Calculated properties

- Mo2N (I41/amd), Cu migration by the vacancy mechanism, on Mo's site, paired with a vacancy of Mo, rich limits set by the pure elements or spontaneous vacancies, ignoring other compounds: PBEsol on r2SCAN geometries (remark: the same calculation in r2SCAN missed its lab check; the host's order may not be its lowest; the perfect host can distort, which makes this less sure; may not be converged with the cell's size; diffusion in real samples may be far faster) activation energy of diffusion with equilibrium vacancies, Mo-rich 3.24 eV, activation energy of diffusion with equilibrium vacancies, N-rich 2.95 eV
- adsorbed CHCC on the Si-terminated (111) surface of CoSi2 at a preadsorbed Si coverage of 16.1 atoms nm⁻², 1.12 nm² cell: rev-vdW-DF2 q_ads (Bader) -1.78 e, ΔΦ (after minus before adsorption) -0.37 eV, ω_max of the adsorbate (harmonic) 3105 cm-1
- TiN(111), with a full layer of O in the places of the next N, and H on one O in three, N atom (bonded to 2 H, and to Ti of the surface) of intact adsorbed NH2, coverage 1.08 per nm²: PBEsol ΔSCF on r2SCAN+rVV10 geometries (remark: not checked against measurements; an idealized termination; at best metastable, as a reacted form is lower; a bond of the surface opens; the hole is probably overscreened in this small cell) ΔBE(N 1s) vs. N bonded to 3 H in gas-phase NH3, after adding the work function Φ of the adsorbate-free surface -3.15 eV
- single oxygen vacancy co-decorated with H and F near the amorphous Al2O3/amorphous InGaZn4O7 heterointerface, 0.2 Å into the amorphous Al2O3 from interface 1: HISS (remark: one site in one model; a metastable level in HSE06; the same calculation in HSE06 missed its lab check) +1/0 trap level above the valence band edge of amorphous InGaZn4O7 1.31 eV
- outward H diffusion at Al3Ta(110) (Al-terminated), the most weakly bound atom of an adsorbed layer of 10.0 H atoms/nm² (7 per cell), with the others left on the surface, from its most stable site up to 2.15 Å deep to that on the surface, no tunneling: r2SCAN+rVV10 + harmonic transition-state theory on rescaled rev-vdW-DF2 geometries and vibrations (remark: not checked against measurements) log10 k (k in s⁻¹) at 200 °C 10.3, log10 k (k in s⁻¹) at 300 °C 10.8, log10 k (k in s⁻¹) at 400 °C 11.1
- a-SiO2 surface at a coverage of 4.1 OH/nm², band of the bend of OH bonded to Hf and Si (mixed with the torsion of OH bonded to Si; the lower in wavenumber of 2 such; one mode per cell) at the reacting site before the step O-H* + (O)2HfCl2* → (O)3HfCl* + HCl (earlier: HfCl4 binds at O-H and loses Cl as HCl, then the grafted group loses Cl as HCl to another O-H), 1.5 nm² cell: PBEsol (remark: not checked against measurements; one small patch, and a learned potential made the glass; less sure, as it couples to atoms that were held; rough, from few k-points) absolute IR intensity A per cell (E ∥ surface, both directions summed) 26 km/mol
- bare TiN(100) surface versus an amorphous SiO2 surface with 4.1 OH per nm², initial uptake of RuO4 after the inhibitor (dimethylamino)trimethylsilane (100 Pa; a full layer wherever it stays), precursor at 10 Pa: transition-state theory on r2SCAN+rVV10 (no better than guessing on published processes) (remark: this method missed its lab check on sticking probabilities; first steps on ideal surfaces, not a film's selectivity; one patch of a glass that a learned potential made; the slab has a lower form; this approach missed its lab check on selectivity; uptake on SiO2 may be too high; uptake on TiN(100) may be too high) log₁₀(r(TiN(100))/r(SiO2)), T = 150 °C 13.4, log₁₀(r(TiN(100))/r(SiO2)), T = 250 °C 11.5
- H/Si(001)-(2×1) with unrebonded SB-type steps, reaction SiHCl(g) + H* → SiH2Cl* (insertion in a surface bond) at a surface Si atom at a step's edge, 4.73 nm² cell: r2SCAN+rVV10 TS distance between the two Si atoms that become bonded 2.38 Å, TS distance between the Si and H atoms that become bonded 1.67 Å, R(Si-H) in the transition-state geometry, bond broken 1.77 Å, lower bound on the imaginary vibrational wavenumber of the transition state 255 cm-1